Within r2SCAN meta-GGA, yuanjiangite (AuSn) is found to have an electronic DOS in a window of about ±0.2 eV centered on the Fermi energy of 0.307 states/eV per atom, a mean magnitude of the group velocity on the Fermi surface of 11.85 10⁵ m/s, a G_VRH of 22.87 GPa, a polycrystalline Young's modulus (Hill) of 63.01 GPa, an elastic modulus C11 of 108.4 GPa and an elastic modulus C12 of 78.65 GPa. Measurements on it find a Young's modulus of 71 GPa (δ, bulk specimen, resonance).
Within rSCAN, Ba₂FeTaO₆ [P4/mmm, #123] (remark: not the ground state) is found to have an electronic DOS in a window of about ±0.2 eV centered on the Fermi energy of 0.140 states/eV per atom, a DOS spin polarization near E_F of -67.36 % and a largest atomic spin magnetic moment of 4.008 μB.